Relaxed structures from a DFT study of these cases:
- interstitial He in IrSi (Pnma)
- a neutral Ir vacancy in IrSi (Pnma)
- He trapped at a vacancy of Ir in IrSi (Pnma)
- a neutral Si vacancy in IrSi (Pnma)
- He trapped at a vacancy of Si in IrSi (Pnma)
- He migration by the interstitial mechanism in IrSi (Pnma); on the way He takes a site of Si and pushes that atom out

They can include metastable forms, forms that only their symmetry keeps from distorting, and reference structures, such as a clean host or a free molecule. Many lattices were held, and may come from another functional. Learned potentials proposed many of the starting structures, and made any amorphous part.

A supercell (1 He, 48 Ir and 48 Si atoms), relaxed in r2SCAN:
97
Lattice="0 9.7849 6.2728 0 -9.7849 6.2728 11.097 0 6.2728" pbc="T T T"
Ir 0.024 0.825 1.31
Si 0.99 -2.446 3.542
Si 1.025 0.81 3.541
Si 1.044 4.037 3.497
Ir 2.757 -4.054 4.43
Ir 2.757 -0.838 4.43
Ir 2.771 2.442 4.409
Ir 5.535 -0.83 4.988
Ir 5.523 2.433 4.976
Si 3.777 -5.693 5.864
Si 3.78 -2.446 5.899
Si 3.777 0.8 5.865
Si 9.346 0.86 5.926
Si 3.789 4.085 5.866
Si 1.807 -7.368 6.657
Si 1.743 -4.075 6.691
Si 1.742 -0.817 6.691
Si 7.317 -0.801 6.671
Si 7.282 2.436 6.656
Si 1.807 2.475 6.657
Si 1.753 5.716 6.653
Ir 0.035 -5.836 7.53
Ir 0.035 0.944 7.53
Ir 5.559 -5.696 7.554
Ir 5.551 -2.446 7.573
Ir 5.56 0.803 7.555
Ir 0.024 4.068 7.583
Ir 5.562 4.1 7.553
Ir 2.798 -9.01 8.118
Ir 2.8 -5.717 8.106
Ir 2.759 -2.445 8.133
Ir 8.32 -2.447 8.117
Ir 2.8 0.823 8.106
Ir 8.333 0.844 8.136
Ir 8.339 4.01 8.113
Ir 2.798 4.117 8.118
Ir 2.761 7.339 8.112
Si 4.544 -7.347 8.99
Si 4.537 -4.072 9.014
Si 10.082 -4.076 9.008
Si 4.537 -0.821 9.015
Si 10.082 -0.817 9.008
Si 10.083 2.417 9.049
Si 4.544 2.454 8.99
Si 4.54 5.731 9.022
Si 4.541 8.946 9.022
Si 6.534 -8.971 9.788
Si 6.541 -5.715 9.805
Si 6.562 -2.446 9.821
Si 6.541 0.821 9.806
Si 1.043 0.855 9.769
Si 1.026 4.082 9.814
Si 6.533 4.079 9.788
Si 6.635 7.339 9.831
Si 0.994 -2.446 9.868
Ir 8.296 -7.349 10.705
Ir 2.767 -4.083 10.692
Ir 8.316 -4.117 10.695
Ir 2.768 -0.809 10.692
Ir 8.316 -0.778 10.696
Ir 2.772 2.449 10.682
Ir 8.295 2.457 10.705
Ir 8.299 5.541 10.697
Ir 8.298 9.137 10.694
Ir 5.524 2.459 11.249
Ir 11.092 -7.349 11.259
Ir 5.545 -4.087 11.257
Ir 11.083 -4.097 11.271
Ir 5.546 -0.806 11.258
Ir 11.083 -0.796 11.27
Ir 11.092 2.456 11.259
Ir 11.093 5.554 11.254
Ir 5.534 5.723 11.261
Si 3.788 -2.446 12.139
Si 9.329 -2.447 12.116
Si 3.789 0.807 12.14
Si 9.277 7.339 12.123
Si 9.331 -5.729 12.153
Si 9.33 0.836 12.153
Si 9.345 4.033 12.199
Si 7.323 -4.101 12.949
Si 1.752 -0.824 12.926
Si 7.281 2.457 12.929
Si 7.317 5.693 12.944
Si 7.327 -0.795 12.953
Ir 5.543 -2.447 13.841
Ir 5.563 0.791 13.826
Ir 11.083 7.338 13.804
Ir 11.063 -2.448 13.867
Ir 8.303 -2.454 14.334
Ir 8.34 0.886 14.386
Ir 8.333 4.05 14.409
Si 10.115 -4.209 15.217
Si 10.113 -0.684 15.215
Si 10.084 2.476 15.321
He 9.838 -2.448 16.275
Ir 11.093 -0.661 17.528

A supercell (1 He, 48 Ir and 48 Si atoms), relaxed in r2SCAN:
97
Lattice="0 9.7849 6.2728 0 -9.7849 6.2728 11.097 0 6.2728" pbc="T T T"
Ir 0.034 1.015 1.265
Si 0.986 -2.442 3.52
Si 1.041 0.886 3.473
Si 1.036 4.1 3.564
Ir 2.743 -4.037 4.418
Ir 2.744 -0.848 4.418
Ir 2.765 2.436 4.4
Ir 0.003 -7.3 4.997
Ir 5.537 -0.741 5.019
Ir 0.003 2.417 5.001
Ir 5.507 2.427 4.981
Si 3.761 -5.679 5.866
Si 3.848 -2.443 5.868
Si 3.759 0.793 5.867
Si 9.346 0.893 5.934
Si 3.764 4.079 5.863
Si 1.745 -4.028 6.613
Si 1.743 -0.859 6.614
Si 1.824 -7.282 6.692
Si 1.823 2.397 6.695
Si 7.264 2.533 6.665
Si 1.758 5.724 6.666
Si 7.34 -0.76 6.764
Ir 0.035 3.896 7.539
Ir 5.557 4.172 7.546
Ir 5.545 -5.723 7.559
Ir 0.027 -5.54 7.581
Ir 5.634 -2.442 7.562
Ir 0.025 0.65 7.582
Ir 5.544 0.837 7.559
Ir 0.096 -2.449 7.728
Ir 2.795 -9.011 8.105
Ir 2.787 -5.59 8.109
Ir 2.857 -2.443 8.107
Ir 2.785 0.704 8.11
Ir 8.33 0.991 8.122
Ir 2.795 4.127 8.105
Ir 8.334 4.193 8.145
Ir 2.765 7.343 8.116
Ir 8.367 -2.44 8.252
Si 10.093 -4.221 8.836
Si 10.1 -0.664 8.829
Si 4.511 -7.368 8.961
Si 4.568 -4.067 9.005
Si 4.566 -0.819 9.005
Si 4.51 2.482 8.96
Si 10.095 2.562 9.04
Si 4.534 5.74 9.049
Si 4.534 8.945 9.048
Si 1.041 4.018 9.747
Si 6.533 -8.963 9.787
Si 6.481 -5.78 9.761
Si 1.033 0.798 9.838
Si 6.481 0.895 9.759
Si 6.531 4.077 9.788
Si 1.047 -2.445 9.889
Si 6.553 -2.442 9.872
Si 6.532 7.342 9.93
Ir 8.261 -4.392 10.646
Si 9.426 -2.44 10.599
Ir 8.261 -0.488 10.644
Ir 8.288 -7.364 10.708
Ir 2.768 -4.062 10.693
Ir 2.767 -0.824 10.693
Ir 2.765 2.464 10.672
Ir 8.287 2.479 10.708
Ir 8.296 5.575 10.803
Ir 8.296 9.107 10.8
Ir 11.047 -4.212 11.135
Ir 11.048 -0.669 11.13
Ir 5.53 -4.127 11.238
Ir 5.529 -0.756 11.238
Ir 5.506 2.47 11.255
Ir 5.537 5.641 11.293
Ir 11.078 5.675 11.303
Si 3.804 -2.442 12.146
Si 3.763 0.82 12.134
Si 9.29 7.341 12.139
Si 9.36 -5.737 12.211
Si 9.361 0.853 12.211
Si 9.345 4.006 12.21
He 9.477 -2.419 12.655
Si 7.325 -4.011 12.896
Si 7.323 -0.873 12.895
Si 1.756 -0.824 12.94
Si 7.264 2.365 12.939
Si 7.341 5.66 13.041
Ir 5.552 -2.443 13.844
Ir 5.556 0.727 13.819
Ir 11.079 7.337 13.811
Ir 8.335 0.704 14.416
Ir 8.33 3.907 14.397
Ir 8.26 -2.449 14.613
Si 10.098 2.339 15.309
Si 10.04 -4.037 15.39
Si 10.04 -0.854 15.388
Ir 11.078 -0.78 17.578

A supercell (1 He, 48 Ir and 48 Si atoms), relaxed in r2SCAN:
97
Lattice="0 9.7849 6.2728 0 -9.7849 6.2728 11.097 0 6.2728" pbc="T T T"
Ir 0.024 0.805 1.257
Si 1.036 0.883 3.49
Si 0.946 4.121 3.508
Si 0.957 -2.421 3.598
Ir 2.763 -4.073 4.413
Ir 2.78 -0.823 4.429
Ir 2.765 2.477 4.414
Ir 5.564 -0.892 4.975
Ir 5.526 2.461 4.975
Ir 0.019 5.491 5.288
Si 3.796 0.807 5.846
Si 3.763 -5.662 5.891
Si 3.791 -2.46 5.867
Si 9.329 0.765 5.867
Si 3.815 4.008 5.963
Si 1.785 -0.798 6.645
Si 7.274 2.328 6.582
Si 1.78 2.396 6.635
Si 1.761 -7.292 6.69
Si 1.69 -4.016 6.666
Si 7.333 -0.866 6.658
Si 1.788 5.653 6.835
Ir 5.557 0.772 7.531
Ir 5.532 -5.638 7.575
Ir 5.538 -2.456 7.575
Ir 0.017 0.794 7.568
Ir 0.005 3.865 7.616
Ir 5.557 4.057 7.585
Ir 0.011 7.45 7.599
Ir 2.739 -5.638 8.106
Ir 8.33 -2.455 8.134
Ir 2.794 0.809 8.11
Ir 8.327 0.792 8.101
Ir 8.275 3.801 8.099
Ir 2.762 7.395 8.101
Ir 2.806 -8.893 8.159
Ir 2.751 -2.433 8.168
Ir 2.789 3.942 8.163
Si 10.138 -4.103 8.946
Si 4.551 -7.298 9.001
Si 4.548 -0.818 9.011
Si 10.088 -0.766 9.024
Si 4.558 2.414 9.024
Si 10.1 2.428 9.001
Si 4.504 5.715 8.97
Si 4.543 8.956 9.011
Si 4.518 -4.056 9.064
Si 6.539 -9.006 9.829
Si 6.555 -5.689 9.818
Si 1.007 0.849 9.812
Si 6.539 0.849 9.789
Si 1.009 4.023 9.801
Si 6.543 4.077 9.804
Si 6.579 7.314 9.764
Si 6.588 -2.446 9.853
Si 1.525 -2.384 10.231
Ir 8.286 -7.419 10.67
Ir 8.332 -4.115 10.726
Ir 8.309 -0.674 10.659
Ir 2.823 -0.54 10.717
Ir 2.767 2.468 10.72
Ir 8.301 2.455 10.707
Ir 8.336 5.659 10.655
Ir 8.36 8.897 10.717
Ir 2.742 -4.293 10.751
Ir 11.083 -4.189 11.212
Ir 0.058 -0.842 11.247
Ir 5.538 -0.781 11.235
Ir 11.093 -0.619 11.217
Ir 5.551 5.71 11.249
Ir 11.067 -7.332 11.307
Ir 5.539 -4.085 11.283
Ir 5.536 2.485 11.285
Ir 11.08 2.481 11.251
Si 9.317 -2.381 12
Si 9.286 -5.772 12.116
Si 3.75 -2.436 12.081
Si 9.41 7.269 12.144
Si 3.818 0.933 12.242
Si 9.321 0.871 12.183
Si 9.306 4.043 12.192
Si 7.278 -0.734 12.856
Si 7.338 -4.077 13.013
Si 1.807 -0.744 12.974
Si 7.294 2.457 12.97
Si 7.306 5.718 12.954
Ir 11.077 -2.272 13.574
Ir 5.55 -2.432 13.813
Ir 11.044 -5.625 13.854
Ir 5.566 0.813 13.852
Ir 8.34 -2.21 14.348
Ir 8.326 0.798 14.409
Ir 8.315 4.078 14.401
Si 9.535 -4.121 14.831
Si 10.145 -0.828 15.31
Si 10.054 2.378 15.344
He 10.892 -3.174 15.827

A supercell (1 He, 48 Ir and 48 Si atoms), relaxed in r2SCAN:
97
Lattice="0 9.7849 6.2728 0 -9.7849 6.2728 11.097 0 6.2728" pbc="T T T"
Ir 0.026 0.809 1.249
Si 1.039 0.883 3.483
Si 0.949 4.104 3.507
Si 0.957 -2.422 3.598
Ir 2.764 -4.072 4.411
Ir 2.78 -0.822 4.423
Ir 2.768 2.471 4.411
Ir 5.564 -0.894 4.972
Ir 5.528 2.457 4.97
Ir 0.02 5.506 5.269
Si 3.799 0.804 5.845
Si 3.764 -5.66 5.888
Si 3.789 -2.46 5.866
Si 9.332 0.766 5.863
Si 3.816 4.003 5.962
Si 1.789 -0.793 6.637
Si 7.274 2.326 6.578
Si 1.779 2.393 6.634
Si 1.764 -7.291 6.681
Si 1.684 -4.015 6.67
Si 7.332 -0.865 6.655
Si 1.783 5.648 6.828
Ir 5.558 0.772 7.53
Ir 5.532 -5.634 7.571
Ir 5.539 -2.456 7.573
Ir 0.017 0.788 7.567
Ir 0.004 3.87 7.608
Ir 5.557 4.053 7.584
Ir 0.012 7.451 7.601
Ir 2.738 -5.64 8.103
Ir 8.331 -2.454 8.13
Ir 2.795 0.808 8.109
Ir 8.327 0.792 8.099
Ir 8.274 3.798 8.098
Ir 2.763 7.386 8.096
Ir 2.808 -8.889 8.153
Ir 2.75 -2.426 8.164
Ir 2.789 3.939 8.16
Si 10.139 -4.104 8.944
Si 4.555 -7.3 8.995
Si 4.549 -0.819 9.01
Si 10.088 -0.763 9.02
Si 4.56 2.414 9.024
Si 10.094 2.42 9.005
Si 4.506 5.712 8.968
Si 4.542 8.952 9.005
Si 4.516 -4.056 9.059
Si 6.541 -9.01 9.824
Si 6.555 -5.691 9.812
Si 6.59 -2.45 9.849
Si 1.004 0.842 9.811
Si 6.537 0.847 9.791
Si 1.008 4.023 9.796
Si 6.547 4.078 9.805
Si 6.58 7.315 9.757
Si 1.546 -2.391 10.247
Ir 8.344 5.679 10.65
Ir 8.287 -7.421 10.664
Ir 2.746 -4.304 10.747
Ir 8.333 -4.123 10.72
Ir 8.308 -0.678 10.656
Ir 2.823 -0.537 10.717
Ir 2.769 2.468 10.717
Ir 8.302 2.453 10.706
Ir 8.359 8.9 10.713
Ir 11.084 -4.192 11.214
Ir 0.057 -0.864 11.242
Ir 5.539 -0.789 11.233
Ir 11.093 -0.613 11.21
Ir 5.556 5.715 11.245
Ir 11.069 -7.333 11.296
Ir 5.541 -4.088 11.279
Ir 5.538 2.488 11.284
Ir 11.08 2.473 11.251
Si 9.314 -2.386 11.99
Si 9.287 -5.778 12.113
Si 3.753 -2.441 12.078
Si 9.412 7.273 12.144
Si 3.821 0.934 12.239
Si 9.319 0.867 12.182
Si 9.307 4.05 12.181
Si 7.279 -0.74 12.854
Si 7.342 -4.083 13.01
Si 1.809 -0.746 12.976
Si 7.297 2.455 12.97
Si 7.307 5.719 12.95
Ir 11.078 -2.252 13.552
Ir 11.04 -5.655 13.849
Ir 5.553 -2.436 13.81
Ir 5.568 0.807 13.848
Ir 8.348 -2.22 14.342
Ir 8.328 0.791 14.406
Ir 8.316 4.08 14.394
Si 9.546 -4.131 14.834
Si 10.146 -0.841 15.309
Si 10.056 2.377 15.335
He 11.063 -3.253 15.705

A supercell (1 He, 48 Ir and 48 Si atoms), relaxed in r2SCAN:
97
Lattice="0 9.7849 6.2728 0 -9.7849 6.2728 11.097 0 6.2728" pbc="T T T"
Ir 0.001 0.89 1.331
Si 1.038 -2.49 3.475
Si 1.018 4.121 3.495
Si 1.002 0.813 3.621
Ir 2.749 -4.101 4.427
Ir 2.79 -0.887 4.405
Ir 2.752 2.529 4.421
Ir 5.542 2.418 4.934
Ir 0.038 -0.965 4.99
Ir 5.546 -0.765 4.984
Si 3.73 0.824 5.812
Si 3.797 -5.716 5.889
Si 3.803 -2.47 5.865
Si 9.39 0.816 5.892
Si 3.804 4.095 5.884
Si 7.309 2.466 6.594
Si 1.769 5.7 6.648
Si 1.752 -7.32 6.677
Si 1.763 -4.097 6.65
Si 1.812 -0.851 6.693
Si 7.308 -0.784 6.686
Si 1.756 2.49 6.669
Ir 0.004 -5.687 7.538
Ir 5.554 -2.488 7.543
Ir 5.529 0.927 7.486
Ir 0.002 7.271 7.528
Ir 5.572 -5.691 7.568
Ir 0.042 -2.499 7.585
Ir 0.033 0.81 7.57
Ir 5.569 4.044 7.554
Ir 5.531 7.086 7.68
Ir 2.758 -8.942 8.138
Ir 2.796 -5.693 8.121
Ir 2.802 -2.524 8.114
Ir 8.325 -2.467 8.103
Ir 2.764 0.87 8.118
Ir 8.335 0.929 8.102
Ir 8.334 4.011 8.135
Ir 2.778 4.089 8.138
Ir 2.773 7.306 8.104
Ir 8.347 -5.489 8.246
Si 4.489 -0.794 8.886
Si 10.136 -0.833 8.943
Si 4.573 8.92 8.94
Si 4.523 -7.317 9.009
Si 4.498 2.46 9.024
Si 4.559 -4.071 9.05
Si 10.098 -4.023 9.073
Si 10.094 2.486 9.06
Si 4.517 5.618 9.081
Si 6.529 0.871 9.643
Si 6.544 -9.002 9.734
Si 1.014 -2.464 9.801
Si 6.508 -2.414 9.793
Si 1.012 0.803 9.843
Si 6.549 4.038 9.832
Si 0.975 4.082 9.813
Si 6.575 -5.679 9.869
Si 6.56 7.352 9.87
Ir 8.312 -7.463 10.629
Ir 8.36 -0.89 10.574
Ir 2.764 -4.066 10.697
Ir 2.758 -0.904 10.689
Ir 2.754 2.487 10.713
Ir 8.299 5.622 10.739
Ir 8.319 9.062 10.687
Ir 8.291 -3.909 10.757
Ir 8.301 2.36 10.828
Ir 5.492 -0.671 11.087
Ir 11.074 5.702 11.244
Ir 11.081 -7.332 11.25
Ir 5.535 -4.055 11.296
Ir 11.072 -4.041 11.268
Ir 5.54 2.365 11.252
Ir 11.084 2.572 11.283
Ir 5.534 5.676 11.273
Si 9.611 0.726 12.049
Si 9.299 -5.706 12.069
Si 3.685 0.798 12.139
Si 9.287 7.352 12.109
Si 3.822 -2.468 12.172
Si 9.345 -2.395 12.249
Si 7.254 0.467 12.187
Si 9.329 4.082 12.202
He 7.029 -1.66 12.734
Si 7.291 5.745 12.919
Si 7.346 -4.092 12.992
Si 1.748 -0.829 12.979
Si 7.378 2.631 13.155
Ir 5.514 0.86 13.817
Ir 11.093 4.128 13.857
Ir 8.318 0.675 14.329
Ir 8.414 -2.518 14.562
Si 10.045 2.431 15.228
Si 10.061 -4.104 15.302
Si 10.093 -0.829 15.277
Ir 11.092 -0.854 17.551

A supercell (1 He, 47 Ir and 48 Si atoms), relaxed in r2SCAN:
96
Lattice="0 9.7849 6.2728 0 -9.7849 6.2728 11.097 0 6.2728" pbc="T T T"
He 0.073 0.814 1.222
Si 0.98 -2.469 3.536
Si 0.979 4.099 3.536
Si 1.241 0.815 3.642
Ir 2.759 -4.102 4.436
Ir 2.788 -0.939 4.418
Ir 2.788 2.569 4.418
Ir 5.54 -0.862 4.984
Ir 5.54 2.492 4.985
Si 3.777 0.815 5.798
Si 3.768 -5.724 5.894
Si 3.794 -2.492 5.908
Si 9.361 0.815 5.928
Si 3.795 4.122 5.909
Si 1.77 -0.821 6.641
Si 1.77 2.45 6.641
Si 1.754 -7.34 6.706
Si 1.754 -4.075 6.676
Si 7.31 -0.809 6.682
Si 7.31 2.439 6.684
Si 1.754 5.706 6.675
Ir 0.011 -2.395 7.536
Ir 0.008 0.815 7.529
Ir 5.581 0.814 7.544
Ir 0.011 4.026 7.536
Ir 5.566 -5.675 7.558
Ir 5.557 -2.456 7.574
Ir 5.557 4.086 7.575
Ir 2.774 -8.971 8.134
Ir 2.782 -5.682 8.131
Ir 8.318 -2.466 8.117
Ir 2.781 -2.445 8.126
Ir 2.792 0.815 8.084
Ir 2.78 4.075 8.126
Ir 8.318 4.098 8.117
Ir 2.783 7.312 8.131
Ir 8.411 0.813 8.175
Si 4.562 -7.312 9
Si 4.531 -4.073 9.024
Si 10.102 -4.096 8.998
Si 4.543 -0.811 9.01
Si 10.016 -0.821 8.977
Si 4.544 2.441 9.01
Si 10.014 2.45 8.976
Si 4.531 5.703 9.025
Si 4.562 8.941 9
Si 6.528 -8.97 9.824
Si 6.569 -5.697 9.798
Si 6.559 -2.458 9.812
Si 1.012 -2.416 9.801
Si 1.012 0.815 9.786
Si 6.545 0.815 9.828
Si 1.012 4.046 9.802
Si 6.559 4.088 9.812
Si 6.569 7.327 9.797
Ir 8.303 -7.382 10.698
Ir 2.76 -4.053 10.709
Ir 8.322 -4.11 10.692
Ir 2.759 -0.809 10.69
Ir 8.305 -0.845 10.712
Ir 2.759 2.439 10.69
Ir 8.304 2.476 10.711
Ir 8.322 5.74 10.693
Ir 8.303 9.011 10.697
Ir 11.091 -0.764 11.167
Ir 11.091 2.394 11.167
Ir 11.079 -7.38 11.294
Ir 5.54 -4.08 11.26
Ir 11.088 -4.139 11.258
Ir 5.533 -0.837 11.266
Ir 5.533 2.467 11.266
Ir 5.54 5.71 11.261
Ir 11.088 5.769 11.258
Si 9.333 -5.751 12.148
Si 9.339 -2.469 12.132
Si 9.306 0.815 12.13
Si 9.339 4.099 12.132
Si 9.334 7.381 12.148
Si 3.769 -2.431 12.166
Si 3.784 0.815 12.154
Si 7.324 -4.079 12.925
Si 7.324 5.709 12.925
Si 1.753 -0.816 12.978
Si 7.314 -0.829 12.952
Si 7.313 2.459 12.952
Ir 11.093 -5.741 13.838
Ir 5.566 -2.48 13.83
Ir 5.553 0.815 13.841
Ir 11.093 7.369 13.838
Ir 8.342 -2.464 14.393
Ir 8.319 0.815 14.389
Ir 8.341 4.093 14.393
Si 10.103 -4.059 15.271
Si 10.071 -0.785 15.285
Si 10.071 2.415 15.285
Ir 11.079 -0.776 17.566

A supercell (1 He, 48 Ir and 47 Si atoms), relaxed in r2SCAN:
96
Lattice="0 9.7849 6.2728 0 -9.7849 6.2728 11.097 0 6.2728" pbc="T T T"
Ir 0.008 0.951 1.315
Si 1.026 -2.381 3.492
Si 0.994 0.9 3.56
Ir 2.753 -4.032 4.412
Ir 2.765 -0.812 4.417
Ir 2.776 2.287 4.52
Ir 5.546 -0.81 4.994
Ir 5.548 2.471 4.983
Si 3.795 -5.708 5.823
Si 3.709 4.077 5.837
Si 3.795 -2.449 5.876
Si 3.814 0.768 5.907
Si 9.325 0.79 5.894
Si 1.73 -7.329 6.612
Si 1.73 -4.087 6.612
Si 7.314 2.462 6.636
Si 1.768 -0.881 6.686
Si 7.319 -0.8 6.696
Si 1.753 2.453 6.713
Si 1.753 5.701 6.713
Ir 5.53 4.076 7.543
Ir 5.588 -5.708 7.577
Ir 0.008 -2.583 7.589
Ir 5.564 -2.492 7.566
Ir 0.014 0.72 7.567
Ir 5.567 0.824 7.572
Ir 0.009 4.077 7.602
Ir 0.013 7.433 7.567
Ir 2.823 -5.708 7.973
Ir 2.792 -8.856 8.137
Ir 2.792 -2.56 8.136
Ir 8.336 -2.444 8.101
Ir 2.785 0.775 8.108
Ir 8.339 0.889 8.128
Ir 8.322 4.077 8.085
Ir 2.785 7.379 8.108
Ir 2.762 4.077 8.152
Si 4.529 -7.318 9.047
Si 4.529 -4.098 9.047
Si 10.107 -4.034 8.981
Si 4.545 -0.839 9.001
Si 10.08 -0.742 9.005
Si 4.523 2.449 9
Si 4.523 5.704 9
Si 4.546 8.993 9.001
Si 10.129 2.575 9.078
He 1.391 -5.708 9.638
Si 6.557 -8.965 9.808
Si 6.604 -5.708 9.82
Si 0.993 -2.532 9.832
Si 6.557 -2.451 9.807
Si 1.026 0.75 9.765
Si 6.555 0.825 9.816
Si 6.538 4.077 9.773
Si 6.555 7.328 9.816
Si 0.958 4.077 9.868
Ir 8.323 -7.407 10.672
Ir 8.323 -4.008 10.672
Ir 2.765 -0.818 10.691
Ir 8.312 -0.793 10.697
Ir 2.753 2.401 10.685
Ir 8.288 2.483 10.696
Ir 8.287 5.67 10.696
Ir 8.312 8.947 10.697
Ir 2.776 -3.918 10.793
Ir 11.076 -7.482 11.211
Ir 11.076 -3.933 11.211
Ir 5.548 -4.102 11.256
Ir 5.546 -0.822 11.267
Ir 11.085 -0.809 11.261
Ir 5.528 2.462 11.255
Ir 5.528 5.691 11.255
Ir 11.032 2.465 11.354
Ir 11.031 5.688 11.355
Si 9.329 -5.708 12.041
Si 3.795 0.818 12.149
Si 9.345 0.843 12.136
Si 9.345 7.311 12.136
Si 3.813 -2.399 12.18
Si 9.325 -2.421 12.168
Si 9.357 4.077 12.174
Si 7.314 -4.093 12.91
Si 7.318 2.455 12.947
Si 7.318 5.699 12.947
Si 7.32 -0.831 12.969
Si 1.768 -0.75 12.959
Ir 11.066 -5.708 13.656
Ir 5.567 -2.455 13.845
Ir 5.564 0.861 13.839
Ir 8.338 -2.52 14.401
Ir 8.336 0.812 14.374
Ir 8.354 4.077 14.403
Si 10.08 -0.889 15.277
Si 10.107 2.402 15.253
Si 10.128 -4.207 15.351
Ir 11.085 -0.823 17.533
